Calculated properties

MoWO6 in P21/m, #11, 2/2 SL | r2SCAN | average distance from W to its 5 nearest neighbors 1.861 Å | average distance from Mo to its 5 nearest neighbors 1.853 Å
indium monotelluride (InTe), two-dimensional (2D) nanosheet, bilayer, parallel stacking, Te over Te | HSE06 | electron affinity (EA) 3.68 eV
TiClF in P63/mmc, #194 | LDA | theoretical band gap Eg 0.00 eV
tin disulfide (SnS2), two-dimensional (2D) nanosheet | LDA | theoretical band gap Eg 1.38 eV
BaSrPt2AsP in P3m1, 1 + 1 superlattice | PBE | mean atomic volume 24.8 Å³ per atom
NbMoSe2S2 in P-6m2, #187, 2/2 SL | PBE+D3(BJ) (remark: doubtful) | electronic DOS in a window of about ±0.4 eV centered on the Fermi energy 0.427 states/eV per atom
CsSnBrICl in P4/mmm, #123, 1/1 SL | PBEsol | mean atomic volume 39.9 Å³ per atom
LuScPBi in P21/m, #11, 2/2 SL | PET-OMat-S (machine-learned potential) | polycrystalline shear modulus in the Voigt-Reuss-Hill approximation 22.63 GPa | VRH-averaged elastic modulus E 61.33 GPa | Poisson's ratio (Voigt–Reuss–Hill average) 0.355 | longitudinal sound speed in the polycrystalline material 3.549 km/s | polycrystalline transverse sound velocity 1.683 km/s | θD^el 195.7 K
B4N2AsP in R3m, 1 + 1 superlattice | r2SCAN | electronic DOS in a window of about ±0.4 eV centered on the Fermi energy 0.046 states/eV per atom
K2TlInO2Se2 in Pmm2, #25, 1/1 SL | LAK | electronic DOS in a window of about ±0.4 eV centered on the Fermi energy 0.143 states/eV per atom
WSeTe, two-dimensional (2D) nanosheet, 2L, parallel, top-layer Se over bottom-layer Te | rev-vdW-DF2 | cell parameter a 3.415 Å | nearest-neighbor distance averaged over all atoms 2.615 Å | vertical height h between the lowest and highest atoms 10.98 Å | center-to-center interlayer distance 7.468 Å
tungsten disulfide (WS2), two-dimensional (2D) nanosheet, 180°-twisted bilayer with S in the hollow position | HSE06 | IP 5.70 eV
AuCu3-type ThSn3 in Pm-3m, #221 | PBEsol | enthalpy of formation -0.52 eV per atom
CdMg3Se4 in Cm, #8 | r2SCAN | enthalpy of formation -1.29 eV per atom
PdNiGeSi in Pm, #6 | PBE | electronic DOS in a window of about ±0.4 eV centered on the Fermi energy 0.282 states/eV per atom
Li4GaBSb2 in R-3m, 2 + 2 superlattice | PBE | electronic DOS in a window of about ±0.4 eV centered on the Fermi energy 0.218 states/eV per atom
Ca2TeSe in P4/mmm, #123, 3/3 SL | PBE | hole effective mass mh* harmonically averaged over directions 0.352 m0
Cd2Zn2S3Te in Pmm2, #25 | PET-MAD-S 1.6+D3(BJ) (machine-learned potential) | polycrystalline shear modulus in the Voigt-Reuss-Hill approximation 22.02 GPa | VRH-averaged elastic modulus E 59.01 GPa
CoCu in P4/mmm, #123, 1/1 SL | EAM (force field) | mean atomic volume 11.4 Å³ per atom
Sn2SSe in Pmn21, #31 | HSE06@PBE | theoretical band gap Eg 1.17 eV
indium sulfide (In2S3), two-dimensional (2D) nanosheet, bilayer, parallel stacking, S over S | HSEsol | electron affinity (EA) 5.76 eV
gallium selenide (GaSe), two-dimensional (2D) nanosheet, 2L, parallel, top-layer Se over bottom-layer Ga | LDA | IP 5.49 eV
TiTe2, sheet, two layers, parallel, Te over a deeper Te | PBE+D3(BJ) | electron work function 4.82 eV
molybdenum diselenide (MoSe2), two-dimensional (2D) nanosheet, 2L, θ = 180°, Se atop Mo | PBE+D3(BJ) | theoretical band gap Eg 1.09 eV